Computed values

ZnSe in F-43m, Lomer edge dislocation, Burgers vector 1/2⟨110⟩, line along ⟨110⟩, glide plane (001), lowest core structure found, dipole array with cores 19 Å apart | DFT-r2SCAN (remark: not checked against measurements; the crystal between the cell's cores is strongly sheared) | length of the shortest zinc-selenium bond at the Zn core 2.33 Å | length of the most extended zinc–selenium bond at the zinc core 2.66 Å | d(Zn-Zn) at the Zn core 2.30 Å